1. amorphous In-Ga-Zn-O (In:Ga:Zn = 1:1:2), In atom (with a share of the trapped electrons; neighbours O at 2.15, 2.24, 2.32 and 2.33 Å; nearest metal Zn at 2.67 Å; 1.89 Å from the defect) at an O vacancy with one H 3.7 Å away (charge -1; as H on metal; the missing O was bonded to 2 Ga and 1 Zn; the metals nearest to the vacant site are Zn at 1.4 Å, In at 1.9 Å, Zn at 2.3 Å, Ga at 3.0 Å and Zn at 3.3 Å): r2SCAN (remark: such values missed their lab check, which had only other elements; a learned potential made the glass; metals trap two of the electrons, and in HSE06 such forms are almost never as stable as charge +1) C_Q (e²qQ/h) of ¹¹⁵In -419 MHz, asymmetry parameter η of the electric field gradient tensor 0.40
2. indium zinc oxide (amorphous, 5 In per 1 Zn), In atom (bonded to 6 O at 2.09 to 2.45 Å), undefected host, quenched structure no. 3: LAK on r2SCAN geometries (remark: such values missed their lab check, which had only other elements; a learned potential made the glass) C_Q (e²qQ/h) of ¹¹⁵In -311 MHz
3. amorphous In-Ga-Zn oxide (In:Ga:Zn = 2:1:3), In atom (bonded to 6 O; 3.91 Å from the defect) at an O vacancy holding one H (charge +1; as H on metal; the missing O was bonded to 2 In, 1 Ga and 1 Zn; nearest metals Ga at 1.7 Å, In at 2.2 Å, In at 2.5 Å, Zn at 2.5 Å and Ga at 3.2 Å): r2SCAN (remark: such values missed their lab check, which had only other elements; a learned potential made the glass; the sign means little, as η is near 1) C_Q (e²qQ/h) of ¹¹⁵In -155 MHz, asymmetry parameter η of the electric field gradient tensor 0.93
4. indium zinc oxide (amorphous, 2 In per 1 Zn), In atom (with a share of the trapped electrons; neighbours O at 2.12, 2.13, 2.16 and 2.47 Å; nearest metal In at 3.07 Å; 1.64 Å from the defect) at an O vacancy (charge 0; the missing O was bonded to 3 In; nearest metals In at 1.6 Å, In at 2.0 Å, In at 2.1 Å, Zn at 3.6 Å and Zn at 3.6 Å): r2SCAN (remark: such values missed their lab check, which had only other elements; a learned potential made the glass; the sign means little, as η is near 1) C_Q (e²qQ/h) of ¹¹⁵In -105 MHz, asymmetry parameter η of the electric field gradient tensor 0.84
5. indium zinc oxide (amorphous, 1 In per 2 Zn), In atom (neighbours O at 2.05, 2.13, 2.14, 2.17 and 2.26 Å; nearest metal Zn at 3.18 Å; 2.47 Å from the defect) at interstitial H (charge +1; as a hydroxyl; nearest metals In at 2.5 Å, In at 2.5 Å, In at 2.6 Å, In at 2.7 Å and In at 3.5 Å): HSE06 on r2SCAN geometries (remark: such values missed their lab check, which had only other elements; a learned potential made the glass; includes a lasting rearrangement of the glass) C_Q (e²qQ/h) of ¹¹⁵In 128 MHz, asymmetry parameter η of the electric field gradient tensor 0.78
6. indium gallium oxide (amorphous, 3 In per 1 Ga), In atom (bonded to 5 O at 2.06 to 2.18 Å), undefected host, quenched structure no. 8: LAK on r2SCAN geometries (remark: such values missed their lab check, which had only other elements; a learned potential made the glass) C_Q (e²qQ/h) of ¹¹⁵In 260 MHz
7. amorphous In-Ga-Zn-O (In:Ga:Zn = 3:2:1), In atom (bonded to 6 O; 3.75 Å from the defect) at an O vacancy (charge 0; the missing O was bonded to 1 In, 1 Ga and 1 Zn; nearest metals Zn at 1.6 Å, Ga at 1.6 Å, In at 2.2 Å, Ga at 3.2 Å and Ga at 3.7 Å): HSE06 on r2SCAN geometries (remark: such values missed their lab check, which had only other elements; a learned potential made the glass) C_Q (e²qQ/h) of ¹¹⁵In 254 MHz
8. amorphous In-Ga-Zn-O (In:Ga:Zn = 1:2:1), In atom (bonded to 5 O at 2.07 to 2.19 Å), undefected host, quenched structure no. 7: r2SCAN with semicore states (remark: such values missed their lab check, which had only other elements; a learned potential made the glass; the sign means little, as η is near 1) C_Q (e²qQ/h) of ¹¹⁵In 288 MHz
9. amorphous In-Ga-Zn oxide (In:Ga:Zn = 4:1:1), In atom (bonded to 6 O; 3.32 Å from the defect) at interstitial H (charge -1; as H on metal; nearest metals In at 1.8 Å, Zn at 2.0 Å, In at 2.6 Å, Ga at 3.0 Å and Ga at 3.2 Å): r2SCAN (remark: such values missed their lab check, which had only other elements; a learned potential made the glass; usually not the lowest form at this charge) C_Q (e²qQ/h) of ¹¹⁵In -105 MHz, asymmetry parameter η of the electric field gradient tensor 0.47
10. amorphous In-Ga-Zn-O (In:Ga:Zn = 10:1:1), In atom (bonded to 5 O; to 6 O without the defect; 2.00 Å from the defect) at an O vacancy (charge +2; the missing O was bonded to 3 In and 1 Zn; nearest metals In at 2.0 Å, Zn at 2.2 Å, In at 2.2 Å, In at 2.9 Å and Zn at 3.1 Å): r2SCAN (remark: such values missed their lab check, which had only other elements; a learned potential made the glass; includes a lasting rearrangement of the glass; the sign means little, as η is near 1) C_Q (e²qQ/h) of ¹¹⁵In 314 MHz, asymmetry parameter η of the electric field gradient tensor 0.90
11. glassy In$_2$O$_3$, In atom (bonded to 5 O; to 4 O without the defect; 2.84 Å from the defect) at interstitial H (charge -1; as a hydroxyl; nearest metals In at 2.7 Å, In at 2.8 Å, In at 2.9 Å, In at 3.2 Å and In at 3.7 Å): r2SCAN (remark: such values missed their lab check, which had only other elements; a learned potential made the glass; metals trap two of the electrons, and in HSE06 such forms are almost never as stable as charge +1) C_Q (e²qQ/h) of ¹¹⁵In 101 MHz, asymmetry parameter η of the electric field gradient tensor 0.86
12. amorphous In-Ga-Zn-O (In:Ga:Zn = 5:1:3), In atom (bonded to 5 O at 2.05 to 2.38 Å), undefected host, quenched structure no. 5: r2SCAN with semicore states (remark: such values missed their lab check, which had only other elements; a learned potential made the glass; the sign means little, as η is near 1) C_Q (e²qQ/h) of ¹¹⁵In -272 MHz